According to r2SCAN meta-GGA, a neutral fluorine vacancy (VF) in Sr<sub>2</sub>FeO<sub>3</sub>F [I4mm, no. 107] (pure-element reservoirs, 28-atom supercell) has a formation energy E<sub>f</sub> of 6.24 eV.
According to r2SCAN meta-GGA, a neutral Mo vacancy in TiMoGe4 [C2/m] (36-atom cell, from the pure elements) has a formation energy E<sub>f</sub> of 2.96 eV.
At the HSE06 hybrid DFT level, a neutral Al vacancy in Sr3Al2SnO9 [P-3m1] (45-atom cell, from the pure elements) (remark: doubtful: it includes the strain energy of another functional's geometry) shows a formation energy E<sub>f</sub> of 15.32 eV.
According to PET-OMat-S+D3(BJ) (machine-learned potential), a neutral sulfur vacancy (VS) (site 6 of 6) in Ag<sub>9</sub>BS<sub>6</sub> [P1, no. 1] (pure-element reservoirs, 32-atom supercell) has a formation energy E<sub>f</sub> of 1.20 eV.
According to MS0, a neutral lead-on-iron antisite (PbFe) in LiFePb<sub>2</sub>O<sub>6</sub> [R3, no. 146] (pure-element reservoirs, 40-atom supercell) (remark: doubtful: it includes the strain energy of another functional's geometry) has a formation energy E<sub>f</sub> of 3.28 eV.
At the HSE06 hybrid DFT level, a neutral tin-on-selenium antisite (SnSe) in AgCu<sub>2</sub>SnSe<sub>4</sub> [I-42m, no. 121] (pure-element reservoirs, 32-atom supercell) (remark: doubtful: it includes the strain energy of another functional's geometry) shows a formation energy E<sub>f</sub> of 0.62 eV.
At the MACE-MPA-0 (machine-learned potential) level, a neutral neptunium vacancy (VNp) in NpAl<sub>2</sub> [Fd-3m, no. 227] (24-atom supercell, Np-rich conditions) shows a formation energy E<sub>f</sub> of 1.61 eV.
According to r2SCAN meta-GGA, a neutral tin vacancy (VSn) in CrSnO<sub>2</sub> [P6<sub>3</sub>/mmc, no. 194] (pure-element reservoirs, 32-atom supercell) has a formation energy E<sub>f</sub> of 0.46 eV.